According to DFT (r2SCAN), an As dangling bond (backed by one As, one Ga and one In) with added O near the interface of Al2O3 on As-terminated In0.5Ga0.5As(001) (in the In0.5Ga0.5As, 0.9 Å away from interface 1 with Al2O3, top (001) face, arsenic termination) (remark: one site in one model; a metastable level in HSE06; a lower structure may be missing; the passivant doesn't stay bonded at the defect; the defect moves or rebonds away from this site; the same calculation in HSE06 missed its lab check) has a transition level above valence band of In0.5Ga0.5As (-2/-3) of 0.15 eV.